Simulation summary

Au₄SbSn in #99 by r2SCAN meta-GGA (remark: doubtful: it relaxed to a cell whose proportions differ from the given one's by over 8%) -> ρ0 × λ (∥ c) 14.40 10⁻¹⁶ Ω m²
PtAl in P3m1 by DFT (PBEsol) -> ρ0 × λ (∥ c) 18.69 10⁻¹⁶ Ω m²
CMo₂Si₂Y in #123 by r2SCAN meta-GGA -> ρ0 × λ (∥ c) 14.97 10⁻¹⁶ Ω m²
AlLaZn in #129 by r2SCAN meta-GGA -> ρ0 × λ (∥ c) 40.21 10⁻¹⁶ Ω m²
In₄NiPd in #123 by DFT (PBEsol) -> ρ0 × λ (∥ c) 10.72 10⁻¹⁶ Ω m²
ordered Ta₁.₅Nb₀.₅N in #156 by r2SCAN meta-GGA -> ρ0 × λ (∥ c) 8.032 10⁻¹⁶ Ω m²
As₂BaCu₂ in #123, lattice parameters set to BaPd₂As₂ values by r2SCAN meta-GGA -> ρ0 × λ (∥ c) 13.50 10⁻¹⁶ Ω m²
Ca₃Mg in #187 by r2SCAN meta-GGA -> ρ0 × λ (∥ c) 12.98 10⁻¹⁶ Ω m²
AlLaNi in #129 by DFT (PBEsol) -> ρ0 × λ (∥ c) 14.33 10⁻¹⁶ Ω m²
Cu₅Pt in #189 by DFT (PBEsol) -> ρ0 × λ (∥ c) 8.937 10⁻¹⁶ Ω m²
MgMoRh₂ in #123 by r2SCAN meta-GGA -> ρ0 × λ (∥ c) 6.937 10⁻¹⁶ Ω m²
Cu3Ag in I4/mmm, on the lattice of Pd3Ag by r2SCAN meta-GGA -> ρ0 × λ (∥ c) 8.034 10⁻¹⁶ Ω m²
Ag₅In in #187 by r2SCAN meta-GGA -> ρ0 × λ (∥ c) 11.85 10⁻¹⁶ Ω m²
PtAu in P4/nmm, 2 + 2 superlattice by r2SCAN meta-GGA -> ρ0 × λ (∥ c) 14.22 10⁻¹⁶ Ω m²
Al₄Ti in #87 by DFT (PBEsol) -> ρ0 × λ (∥ c) 20.48 10⁻¹⁶ Ω m²
IrCuAl4 in I422 by DFT (PBEsol) -> ρ0 × λ (∥ c) 15.76 10⁻¹⁶ Ω m²
HfSb₂ in #129 by r2SCAN meta-GGA -> ρ0 × λ (∥ c) 48.26 10⁻¹⁶ Ω m²
CuRu₅ in #189, lattice parameters set to Ru₅Pt values by DFT (PBEsol) -> ρ0 × λ (∥ c) 9.057 10⁻¹⁶ Ω m²
Ge₂Ru₂Sr in #139 by DFT (PBEsol) -> ρ0 × λ (∥ c) 28.82 10⁻¹⁶ Ω m²
Ga₂Ge₂Y in #164 by r2SCAN meta-GGA (remark: doubtful) -> ρ0 × λ (∥ c) 36.68 10⁻¹⁶ Ω m²
SrAgSi3 in I4mm, on the lattice of SrAgGe3 by DFT (PBEsol) -> ρ0 × λ (∥ c) 58.35 10⁻¹⁶ Ω m²
ScSiY in #129 by r2SCAN meta-GGA -> ρ0 × λ (∥ c) 23.94 10⁻¹⁶ Ω m²
MoSi₂ in #123, lattice parameters set to MoAl₂ values by DFT (PBEsol) -> ρ0 × λ (∥ c) 7.975 10⁻¹⁶ Ω m²
Cu₃Sc₂Zn in #164 by r2SCAN meta-GGA -> ρ0 × λ (∥ c) 8.414 10⁻¹⁶ Ω m²
B₂Mo₂Zr in #139 by r2SCAN meta-GGA -> ρ0 × λ (∥ c) 13.30 10⁻¹⁶ Ω m²
Ge₂LaRu₂Sr in #99 by r2SCAN meta-GGA -> ρ0 × λ (∥ c) 19.75 10⁻¹⁶ Ω m²
Ti5Pd in P4/mmm by r2SCAN meta-GGA -> ρ0 × λ (∥ c) 19.25 10⁻¹⁶ Ω m²
CaCo2SiGe in I4mm by r2SCAN meta-GGA -> ρ0 × λ (∥ c) 13.77 10⁻¹⁶ Ω m²
AlLa₃ in #139 by DFT (PBEsol) -> ρ0 × λ (∥ c) 12.84 10⁻¹⁶ Ω m²
Cd₅Rb in #191 by r2SCAN meta-GGA -> ρ0 × λ (∥ c) 9.664 10⁻¹⁶ Ω m²
B₂Nb in #141 by r2SCAN meta-GGA -> ρ0 × λ (∥ c) 6.718 10⁻¹⁶ Ω m²
CHf₂N₂Ti in #107, lattice parameters set to TiNb₂CN₂ values by DFT (PBEsol) -> ρ0 × λ (∥ c) 12.38 10⁻¹⁶ Ω m²